{"compound": "FeIr2Ta", "space_group": "P4/mmm", "method": "DFT-r2SCAN", "per-atom electron population of the occupied Ta(5d) states": 3.9, "normalized first moment of the occupied Ta 5d projected density of states about EF [eV]": -3.84, "per-atom electron population of the occupied Fe(3d) states": 6.6, "normalized first moment of the occupied Fe 3d projected density of states about EF [eV]": -2.92, "per-atom electron population of the occupied Ir(5d) states": 8.0, "normalized first moment of the occupied Ir 5d projected density of states about EF [eV]": -3.64}
{"compound": "AsSiTe2Zr2", "space_group": "P-4m2", "method": "r2SCAN+rVV10", "per-atom electron population of the occupied As(4p) states": 3.5, "normalized first moment of the occupied As 4p projected density of states about EF [eV]": -4.47, "per-atom electron population of the occupied Te(5s) states": 1.8, "normalized first moment of the occupied Te 5s projected density of states about EF [eV]": -11.63, "per-atom electron population of the occupied Te(5p) states": 4.4, "normalized first moment of the occupied Te 5p projected density of states about EF [eV]": -3.19}
{"compound": "Ac2O5Re", "space_group": "I4/m", "method": "DFT-r2SCAN", "per-atom electron population of the occupied Ac(6d) states": 1.0, "occupied Ac 6d band centre relative to the VBM [eV]": -3.55, "per-atom electron population of the occupied Ac(5f) states": 0.4, "occupied Ac 5f band centre relative to the VBM [eV]": -2.86, "per-atom electron population of the occupied Re(5d) states": 4.6, "occupied Re 5d band centre relative to the VBM [eV]": -4.26}
{"compound": "ZrPd8Al2", "space_group": "C2/m", "method": "DFT-r2SCAN", "per-atom electron population of the occupied Zr(4d) states": 2.7, "normalized first moment of the occupied Zr 4d projected density of states about EF [eV]": -3.01, "per-atom electron population of the occupied Pd(4d) states": 9.3, "normalized first moment of the occupied Pd 4d projected density of states about EF [eV]": -3.09, "per-atom electron population of the occupied Al(3p) states": 2.1, "normalized first moment of the occupied Al 3p projected density of states about EF [eV]": -3.87}
{"compound": "C6Cd2N6Os", "space_group": "P-31m", "method": "DFT-r2SCAN", "per-atom electron population of the occupied Cd(4d) states": 9.9, "occupied Cd 4d band centre relative to the VBM [eV]": -7.22, "per-atom electron population of the occupied Os(5d) states": 6.7, "occupied Os 5d band centre relative to the VBM [eV]": -2.55, "per-atom electron population of the occupied C(2p) states": 2.4, "occupied C 2p band centre relative to the VBM [eV]": -3.88}
{"compound": "C7H8CuIN2O", "space_group": "P-1", "method": "r2SCAN+rVV10", "per-atom electron population of the occupied N(2p) states": 3.3, "occupied N 2p band centre relative to the VBM [eV]": -6.00, "per-atom electron population of the occupied H(1s) states": 0.6, "occupied H 1s band centre relative to the VBM [eV]": -6.60, "per-atom electron population of the occupied Cu(3d) states": 9.7, "occupied Cu 3d band centre relative to the VBM [eV]": -1.01}
{"compound": "Cl2La2Sn", "space_group": "P-3m1", "method": "r2SCAN+rVV10", "per-atom electron population of the occupied Sn(5p) states": 3.2, "occupied Sn 5p band centre relative to the VBM [eV]": -0.77, "per-atom electron population of the occupied Cl(3p) states": 5.4, "occupied Cl 3p band centre relative to the VBM [eV]": -5.34}
{"compound": "CsBaCr3F12", "space_group": "C2/c", "method": "r2SCAN+U", "per-atom electron population of the occupied F(2p) states": 5.7, "occupied F 2p band centre relative to the VBM [eV]": -3.69}